B3LYP-D3(BJ) predicts that (HF)2(HCl)2(H2S) has a greatest H-F bond lengthening of 4.32 pm.